Calculated properties

[PBEsol+DMFT] Y2Cr2C3 in C2/m, (010) surface, 8.4 Å film: largest lasting moment of a d shell in the paramagnet = 0.498 μB, largest instantaneous moment of a d shell = 1.915 μB, mass enhancement of the quasiparticles = 1.256
[PBEsol+DMFT] AuPt2Fe in P4/mmm: largest lasting moment of a d shell in the paramagnet = 2.688 μB, largest instantaneous moment of a d shell = 2.894 μB
[PBEsol+DMFT] Cu2Li2TeO6 in C2/m, neutral xenon in an interstitial position, 33-atom cell: largest lasting moment of a d shell in the paramagnet = 0.859 μB, largest instantaneous moment of a d shell = 0.942 μB
[PBEsol+DMFT] PtIr2 in P-3m1, palladium-for-platinum substitution, 1 in 9: largest lasting moment of a d shell in the paramagnet = 0.061 μB, largest instantaneous moment of a d shell = 0.806 μB
[PBEsol+DMFT] SnCuNiPd in Pmmm, silver-for-palladium substitution, 12.5% Ag: largest lasting moment of a d shell in the paramagnet = 0.077 μB, largest instantaneous moment of a d shell = 0.965 μB
[PBEsol+DMFT] TiCoNiCu in P4mm, (110) surface, 6.3 Å film: largest lasting moment of a d shell in the paramagnet = 0.419 μB, largest instantaneous moment of a d shell = 1.629 μB, mass enhancement of the quasiparticles = 1.500
[PBEsol+DMFT] manganese(II) nitride (Mn3N2) in I4/mmm: largest lasting moment of a d shell in the paramagnet = 2.838 μB, largest instantaneous moment of a d shell = 3.210 μB
[PBEsol+DMFT] NiRhGe in F-43m: largest lasting moment of a d shell in the paramagnet = 0.065 μB, largest instantaneous moment of a d shell = 1.167 μB, mass enhancement of the quasiparticles = 1.294
[PBEsol+DMFT] Ru2VSi in P4/mmm, molybdenum-for-vanadium substitution, 1 in 8: largest lasting moment of a d shell in the paramagnet = 0.617 μB, largest instantaneous moment of a d shell = 1.893 μB
[PBEsol+DMFT] Zn6TiSc2 in P6/mmm, (10-10) facet, 12.8 Å film: largest lasting moment of a d shell in the paramagnet = 0.688 μB, largest instantaneous moment of a d shell = 1.875 μB, mass enhancement of the quasiparticles = 1.247
[PBEsol+DMFT] MnAu5In in P4/mmm, Ga substituting for In, 1 in 4: largest lasting moment of a d shell in the paramagnet = 3.959 μB, largest instantaneous moment of a d shell = 4.028 μB
[PBEsol+DMFT] L12 GaFe3: largest lasting moment of a d shell in the paramagnet = 1.777 μB, largest instantaneous moment of a d shell = 2.323 μB
[PBEsol+DMFT] vanadium(III) chloride (VCl3) in C2/m, nanosheet, 1 layer: largest lasting moment of a d shell in the paramagnet = 2.021 μB, largest instantaneous moment of a d shell = 2.252 μB
[PBEsol+DMFT] Fe4TaSc in F-43m: largest lasting moment of a d shell in the paramagnet = 0.880 μB, largest instantaneous moment of a d shell = 2.009 μB
[PBEsol+DMFT] L12 Ni3Pt: largest lasting moment of a d shell in the paramagnet = 0.323 μB, largest instantaneous moment of a d shell = 1.056 μB
[PBEsol+DMFT] Pt9MnZr2 in P4/mmm: largest lasting moment of a d shell in the paramagnet = 4.217 μB, largest instantaneous moment of a d shell = 4.290 μB